Na2Al2As3 (P2_1/c), biaxially strained by +2.4% in the (010) plane by HSE06 → computed band gap 1.8 eV
PbTe (Cmcm) by GGA-PBEsol → elastic constant C44 38.43 GPa, energy relative to the NiAs type structure 1.19 meV/atom, Poisson's ratio (Hill average) 0.298, longitudinal speed of sound in a polycrystal 2.907 km/s, transverse speed of sound in a polycrystal 1.560 km/s, elastic Debye temperature 160.1 K; vs expt.: PbTe (Fm-3m): Poisson's ratio = 0.26; PbTe (NaCl type, Fm-3m): longitudinal speed of sound = 2900 m/s, transverse speed of sound = 1600 m/s; PbTe (cubic, Fm-3m): Debye temperature = 125 K (single crystal)
Lu2Mo2C3 (C2/m) by r²SCAN → volume 14 Å³/atom
V3Cu (Cmmm) by GGA-PBEsol → transverse speed of sound in a polycrystal 2.831 km/s, elastic Debye temperature 408.8 K
CuInSTe (R3m) by PBEsol+SOC (remark: doubtful) → mean Fermi velocity 3.333 10⁵ m/s
ZrSi2 (Cmcm), +2.25% uniaxial strain along [100] by LDA → computed band gap 0.0 eV; vs expt.: unstrained ZrSi2 (Cmcm): band gap = 0 eV (metallic, no gap)
Hf2W (C2/m) by LDA (remark: doubtful: it includes the strain energy of another functional's geometry) → formation energy 0.0 eV/atom
Rb2PdH6 (Fm-3m), +1% biaxial strain in the (001) plane, other dimensions held by r²SCAN → energy relative to the unstrained cell 0.375 meV/atom, mean in-plane stress, positive in tension 0.340 GPa